Calculated properties

[DFT-r2SCAN] AgSi2BO6 (C2/c), at 300 K: frequency below which heat is carried (50%) = 191 cm-1, frequency below which heat is carried (90%) = 430 cm-1
[r2SCAN+rVV10] ordered MgTe₀.₅S₀.₅ (R3m), at 600 K: frequency below which heat is carried (50%) = 53 cm-1, frequency below which heat is carried (90%) = 135 cm-1
[DFT-r2SCAN] Tb2OSeF2 (P63/m), at 600 K: frequency below which heat is carried (50%) = 49 cm-1, frequency below which heat is carried (90%) = 142 cm-1
[DFT-r2SCAN] Mo3Al8 (C2/m), at 300 K: frequency below which heat is carried (50%) = 112 cm-1, frequency below which heat is carried (90%) = 244 cm-1
[DFT-r2SCAN] AgAlCr₄S₈ (F4̄3m), at 600 K: frequency below which heat is carried (50%) = 40 cm-1, frequency below which heat is carried (90%) = 170 cm-1
[DFT-r2SCAN] EuBi₂O₄Cl (P4/mmm), at 300 K: frequency below which heat is carried (50%) = 64 cm-1, frequency below which heat is carried (90%) = 310 cm-1
[r2SCAN+rVV10] Cs₂Pd₃S₄ (Fmmm), at 600 K: frequency below which heat is carried (50%) = 63 cm-1, frequency below which heat is carried (90%) = 140 cm-1
[r2SCAN+rVV10] CsGaS₂-mC16 (C2/c), at 300 K: frequency below which heat is carried (50%) = 105 cm-1, frequency below which heat is carried (90%) = 213 cm-1
[DFT-r2SCAN] NaBeSb (P63/mmc), at 300 K: frequency below which heat is carried (50%) = 81 cm-1, frequency below which heat is carried (90%) = 134 cm-1
[r2SCAN+U] Bi₂MnTiO₆ (R3), at 300 K: frequency below which heat is carried (50%) = 40 cm-1, frequency below which heat is carried (90%) = 177 cm-1
[DFT-r2SCAN] SrSi₆N₈ (Imm2), at 600 K: frequency below which heat is carried (50%) = 219 cm-1, frequency below which heat is carried (90%) = 477 cm-1
[r2SCAN+U] Fe₃Ge₂O₈ (P2₁/c), at 600 K: frequency below which heat is carried (50%) = 58 cm-1, frequency below which heat is carried (90%) = 124 cm-1
[r2SCAN+U] double perovskite La₂CoFeO₆ (R3̄), at 600 K: frequency below which heat is carried (50%) = 95 cm-1, frequency below which heat is carried (90%) = 369 cm-1
[DFT-r2SCAN] Ti₂GaC MAX phase, at 600 K: frequency below which heat is carried (50%) = 81 cm-1, frequency below which heat is carried (90%) = 247 cm-1
[DFT-r2SCAN] Y₃Sc₂Al₃O₁₂ garnet, at 300 K: frequency below which heat is carried (50%) = 60 cm-1, frequency below which heat is carried (90%) = 180 cm-1
[DFT-r2SCAN] Pt5Al3 (Pbam), at 300 K: frequency below which heat is carried (50%) = 47 cm-1, frequency below which heat is carried (90%) = 123 cm-1
[r2SCAN+U] Ca2MnSbO6 (P-1), at 300 K: frequency below which heat is carried (50%) = 78 cm-1, frequency below which heat is carried (90%) = 228 cm-1
[DFT-r2SCAN] MgCdZn₂O₄ (I4̄2m), at 300 K: frequency below which heat is carried (50%) = 54 cm-1, frequency below which heat is carried (90%) = 133 cm-1
[DFT-r2SCAN] NiAlCr₄S₈ (F4̄3m), at 600 K: frequency below which heat is carried (50%) = 62 cm-1, frequency below which heat is carried (90%) = 145 cm-1
[DFT-r2SCAN] Yb(SeO₃)Cl (Pnma), at 300 K: frequency below which heat is carried (50%) = 44 cm-1, frequency below which heat is carried (90%) = 144 cm-1
[DFT-r2SCAN] strontium orthostannate (Sr₂SnO₄) (Pbam), at 600 K: frequency below which heat is carried (50%) = 60 cm-1, frequency below which heat is carried (90%) = 185 cm-1
[DFT-r2SCAN] BaMg2(PO4)2 (R-3), at 300 K: frequency below which heat is carried (50%) = 108 cm-1, frequency below which heat is carried (90%) = 346 cm-1
[r2SCAN+rVV10] Ca₂P₂Se₆ (R3̄), at 300 K: frequency below which heat is carried (50%) = 36 cm-1, frequency below which heat is carried (90%) = 98 cm-1
[r2SCAN+U] CaMnSbO₆ (P3̄1c), at 300 K: frequency below which heat is carried (50%) = 66 cm-1, frequency below which heat is carried (90%) = 148 cm-1
[r2SCAN+rVV10] potassium tetrabromoplatinate(II) (K₂PtBr₄) (P4/mmm), at 300 K: frequency below which heat is carried (50%) = 27 cm-1, frequency below which heat is carried (90%) = 86 cm-1
[DFT-r2SCAN] Ba₂HfTiN₄ (P4mm), at 600 K: frequency below which heat is carried (50%) = 67 cm-1, frequency below which heat is carried (90%) = 398 cm-1
[r2SCAN+rVV10] Ba₂ZnSe₃ (Pnma), at 300 K: frequency below which heat is carried (50%) = 37 cm-1, frequency below which heat is carried (90%) = 91 cm-1
[DFT-r2SCAN] ScGaO₃ (P6₃cm), at 300 K: frequency below which heat is carried (50%) = 77 cm-1, frequency below which heat is carried (90%) = 193 cm-1
[DFT-r2SCAN] CaBiO₃ (R3), at 300 K: frequency below which heat is carried (50%) = 47 cm-1, frequency below which heat is carried (90%) = 104 cm-1
[DFT-r2SCAN] Be₃Al₂Si₆O₁₈ beryl, at 300 K: frequency below which heat is carried (50%) = 87 cm-1, frequency below which heat is carried (90%) = 235 cm-1
[r2SCAN+U] NaCaMn₂(HPO₄)₂(PO₄) (C2/c), at 300 K: frequency below which heat is carried (50%) = 61 cm-1, frequency below which heat is carried (90%) = 181 cm-1
[r2SCAN+U] Fe(TeO₃)F (P2₁/c), at 600 K: frequency below which heat is carried (50%) = 51 cm-1, frequency below which heat is carried (90%) = 200 cm-1